With MACE-MPA-0 (machine-learned potential), we obtain for VFe8 in I4/mmm (-0.75% biaxial strain in the (001) plane) an E_strain of 1.090 meV per atom and a mean in-plane stress (negative in compression) of -1.925 GPa.
Calculations on Ir2Co5 in R-3m (+0.75% biaxial strain in the (0001) plane) with PET-OMat-S (machine-learned potential) yield an E_strain of 2.096 meV per atom and a mean in-plane stress (negative in compression) of 3.578 GPa.
Calculations on Ba2MgS2Br2 in I4/mmm (+1.2% biaxial strain in the (001) plane) with GGA-PBEsol yield an E_strain of 2.194 meV per atom and a mean in-plane stress (negative in compression) of 1.004 GPa.
With MACE-MPA-0 (machine-learned potential), we obtain for tetragonal Ta2Si in I4/mcm (under uniaxial strain of +1.6% in the [110] direction) an E_strain of 4.040 meV per atom and an applied uniaxial stress (σ > 0 for tension) of 4.962 GPa.
Calculations on trigonal InGa7Se5S3 in P3m1 (under biaxial strain of -4.5% in the (0001) plane, other dimensions fixed) with PET-MAD-S 1.6+D3(BJ) (machine-learned potential) yield an E_strain of 44.68 meV per atom and a mean in-plane stress (negative in compression) of -7.441 GPa.
Calculations on tetragonal K2CdTiO4 in I-4 (strained +2.25% in shear between [001] and [110]) with r2SCAN+D3(BJ)-ATM yield an E_strain of 0.564 meV per atom and a τ_shear of 0.474 GPa.
With GGA-PBEsol, we obtain for MgCd3Zn2S6 in P3m1 (-3% biaxial strain in the (11-20) plane, other dimensions held) (remark: doubtful: two programs disagree under PBEsol) an E_strain of 21.07 meV per atom.
With rVV10, we obtain for triclinic C2H8ClN5O in P-1 (under uniaxial strain of -1.5% in the [001] direction) an E_strain of 0.284 meV per atom and an applied uniaxial stress (σ > 0 for tension) of -0.559 GPa.
With TM, we obtain for rhombohedral MgGeN2 in R-3m (under uniaxial strain of +0.5% in the [1-100] direction) an E_strain of 1.216 meV per atom and an applied uniaxial stress (σ > 0 for tension) of 1.793 GPa.
With GGA-PBEsol, we obtain for monoclinic SnSeTe in C2/m (under biaxial strain of +1% in the (100) plane, other dimensions fixed) an E_strain of 1.864 meV per atom and a mean in-plane stress (negative in compression) of 1.071 GPa.
Calculations on La2WO6 in Pmn21 (-2.25% biaxial strain in the (001) plane) with r²SCAN yield an E_strain of 10.29 meV per atom and a mean in-plane stress (negative in compression) of -4.869 GPa.
Calculations on Mg2YSbO6 in R3 (+2.4% shear strain between [0001] and [1-100]) with GGA-PBEsol yield an E_strain of 1.753 meV per atom and a τ_shear of 1.981 GPa.
Calculations on tetragonal B7NP6 in I-4m2 (under biaxial strain of +3% in the (001) plane, other dimensions fixed) with SevenNet-0 (machine-learned potential) yield an E_strain of 21.81 meV per atom and a mean in-plane stress (negative in compression) of 10.19 GPa.
With DFT-LDA, we obtain for 3R-MoS2 (strained +6.75% in shear between [11-20] and [0001]) an E_strain of 5.922 meV per atom and a τ_shear of 1.586 GPa.
Calculations on tetragonal V2CoIrSi2 in P-4m2 (under uniaxial strain of -2% in the [110] direction) with r²SCAN yield an E_strain of 4.039 meV per atom and an applied uniaxial stress (σ > 0 for tension) of -4.508 GPa.
Calculations on rhombohedral InAl4As4Sb in R3m (+0.5% equibiaxial strain in (0001)) with GFN1-xTB (tight binding) yield an E_strain of 0.321 meV per atom and a mean in-plane stress (negative in compression) of 0.472 GPa.
With MACE-MPA-0+D3(BJ) (machine-learned potential), we obtain for SrTa2O6 in P-31m (+2.4% biaxial strain in the (10-10) plane, other dimensions held) an E_strain of 11.58 meV per atom and a mean in-plane stress (negative in compression) of 4.998 GPa.
With MACE-MPA-0 (machine-learned potential), we obtain for Bi2RuAlO6 in R-3 (+1.5% biaxial strain in the (0001) plane, other dimensions held) an E_strain of 5.271 meV per atom and a mean in-plane stress (negative in compression) of 4.476 GPa.
With r²SCAN, we obtain for monoclinic Na3TaF8 in C2/c (+2% equibiaxial strain in (100)) an E_strain of 1.747 meV per atom and a mean in-plane stress (negative in compression) of 1.474 GPa.
Calculations on monoclinic C6FI2N3O6 in C2 (under uniaxial strain of -1% in the [001] direction) with rVV10 yield an E_strain of 0.086 meV per atom and an applied uniaxial stress (σ > 0 for tension) of -0.169 GPa.
Calculations on tetragonal tungsten bronze K3Li2Nb5O15 in P4/mbm (-1.5% equibiaxial strain in (110)) with PET-OMat-S+D3(BJ) (machine-learned potential) yield an E_strain of 6.662 meV per atom and a mean in-plane stress (negative in compression) of -5.528 GPa.
Calculations on tetragonal Cd3Hg2S3Te2 in I-4m2 (under uniaxial strain of +1.2% in the [001] direction) with r²SCAN yield an E_strain of 0.258 meV per atom and an applied uniaxial stress (σ > 0 for tension) of 0.276 GPa.
With SevenNet-0+D3(BJ) (machine-learned potential), we obtain for monoclinic Cd4HgS4Te in Cm (-1.6% equibiaxial strain in (001)) an E_strain of 2.018 meV per atom and a mean in-plane stress (negative in compression) of -0.745 GPa.
Calculations on Hg2Cd3Te5 in R3m (+1% biaxial strain in the (11-20) plane) with r²SCAN yield an E_strain of 1.288 meV per atom and a mean in-plane stress (negative in compression) of 0.650 GPa.
Calculations on cubic Y2Ru2O7 in Fd-3m (-2% equibiaxial strain in (001)) with GGA-PBEsol (remark: doubtful) yield an E_strain of 10.36 meV per atom and a mean in-plane stress (negative in compression) of -6.956 GPa.
Calculations on tetragonal Fe2CoNi in P4/mmm (-4.5% equibiaxial strain in (110)) with MACE-MPA-0 (machine-learned potential) yield an E_strain of 61.42 meV per atom and a mean in-plane stress (negative in compression) of -20.62 GPa.
With MACE-MPA-0 (machine-learned potential), we obtain for orthorhombic BaTi2O5 in Pnma (+0.75% equibiaxial strain in (100)) an E_strain of 0.738 meV per atom and a mean in-plane stress (negative in compression) of 1.098 GPa.
Calculations on COS in R3m (-1% biaxial strain in the (10-10) plane) with r2SCAN+rVV10 yield an E_strain of 0.721 meV per atom and a mean in-plane stress (negative in compression) of -0.300 GPa.
With PET-OMat-S (machine-learned potential), we obtain for monoclinic MnCoPd2Ni2 in P2/m (under uniaxial strain of -1.5% in the [010] direction) an E_strain of 1.668 meV per atom and an applied uniaxial stress (σ > 0 for tension) of -2.914 GPa.
With PET-OMat-S (machine-learned potential), we obtain for monoclinic In3Ga4AlAs8 in Pm (+1% equibiaxial strain in (010)) an E_strain of 1.860 meV per atom and a mean in-plane stress (negative in compression) of 1.121 GPa.
With PET-OMAD-S (machine-learned potential), we obtain for tetragonal WRu8 in I4/mmm (strained +3% in shear between [001] and [110]) an E_strain of 8.249 meV per atom and a τ_shear of 6.460 GPa.
With HSE, we obtain for tetragonal Ba5AuZn4 in P4/mmm (under uniaxial strain of +1.5% in the [100] direction) (remark: doubtful) an E_strain of 0.978 meV per atom.